Calculated properties

Task: estimate the PBEsol result for Ag2CdSiO4 (I-4, no. 82).
Answer: DOS within ~0.2 eV of E_F 0.052 states/eV per atom

Q: What does mBJ give for Cd3Hg2ZnTe6 (Cm) (+3% biaxial strain in the (001) plane)?
A: The calculated bandgap is 0.9 eV.

Task: estimate the PBEsol result for ordered Cd0.75Mg0.25Se (R3m, no. 160).
Answer: volume 28 Å³/atom

Q: What does HSE03 give for Ti2Co (I4/mmm) (+2.4% uniaxial strain along [110])?
A: The net magnetic moment μ is 0.2 μ_B/atom.